Task: estimate the r2SCAN result for monoclinic ordered SrSiAs1.5P0.5 (C2).
Answer: density 4.069 g/cc, mean NN distance 2.493 Å, unit-cell edge length a 10.55 Å, unit-cell parameter b 7.046 Å, lattice parameter c 7.018 Å and β (conventional cell) 130.3 deg